Task: estimate the MACE-MPA-0+D3(BJ) (machine-learned potential) result for a Cl_S center in SnSSe in #186 (1 in 8).
Answer: ΔE_sub -0.61 eV